Task: estimate the r2SCAN+rVV10 result for C4H2N5O6Rb [No. 7].
Answer: VB1–VB2 splitting 0.00 eV

Task: estimate the r2SCAN result for Mg2Fr3H7 [No. 139].
Answer: VB1–VB2 splitting 0.11 eV

Q: What does r2SCAN give for FrIO3 [No. 160]?
A: The VB1–VB2 splitting is 0.45 eV.

Task: estimate the r2SCAN+rVV10 result for K3LaEr2S6 [C2/m].
Answer: VB1–VB2 splitting 0.00 eV

Task: estimate the r2SCAN result for K2N3Cl [No. 127].
Answer: VB1–VB2 splitting 0.60 eV

Task: estimate the r2SCAN+rVV10 result for C11H12O4 [No. 2].
Answer: VB1–VB2 splitting 0.19 eV

Q: What does r2SCAN+rVV10 give for BiAgSrTe3 [No. 11]?
A: The VB1–VB2 splitting is 0.27 eV.

Task: estimate the r2SCAN+rVV10 result for Cs6HF5 [C2/m].
Answer: VB1–VB2 splitting 2.40 eV

Q: What does r2SCAN give for Ti2Tb2O5S2 [No. 139]?
A: The VB1–VB2 splitting is 0.00 eV.

Q: What does r2SCAN+rVV10 give for ErTlGeBr6 [No. 149]?
A: The VB1–VB2 splitting is 0.98 eV.

Q: What does r2SCAN give for monocalcium aluminate [No. 11]?
A: The VB1–VB2 splitting is 0.33 eV.

Task: estimate the r2SCAN+rVV10 result for BiZnCa2Sb [No. 36].
Answer: VB1–VB2 splitting 0.11 eV

Task: estimate the r2SCAN+rVV10 result for (NH4)4Rh(NO3)Cl6 [R32].
Answer: VB1–VB2 splitting 0.00 eV

Q: What does r2SCAN give for RhY2K3O6 [No. 12]?
A: The VB1–VB2 splitting is 0.01 eV.

Task: estimate the r2SCAN result for Ca2GeB2O7 [No. 113].
Answer: VB1–VB2 splitting 0.00 eV

Task: estimate the r2SCAN+U result for Sr2CoTaO6 [C2/m].
Answer: VB1–VB2 splitting 0.00 eV

Task: estimate the r2SCAN+rVV10 result for C9H12LiNO3 [No. 2].
Answer: VB1–VB2 splitting 0.06 eV

Q: What does r2SCAN give for CsSbBrF3 [No. 2]?
A: The VB1–VB2 splitting is 0.10 eV.

Task: estimate the r2SCAN result for IrKCs2F6 [No. 225].
Answer: VB1–VB2 splitting 0.00 eV

Task: estimate the r2SCAN result for InBeLa3S7 [No. 173].
Answer: VB1–VB2 splitting 0.00 eV

Q: What does r2SCAN+rVV10 give for Na4P2Se6 [No. 64]?
A: The VB1–VB2 splitting is 0.01 eV.

Task: estimate the r2SCAN+rVV10 result for ordered AlSb0.5As0.5 [No. 115].
Answer: VB1–VB2 splitting 0.00 eV

Task: estimate the r2SCAN+rVV10 result for SrTeCl6 [No. 148].
Answer: VB1–VB2 splitting 0.67 eV

Q: What does r2SCAN+rVV10 give for ThSrP2S8 [No. 135]?
A: The VB1–VB2 splitting is 0.00 eV.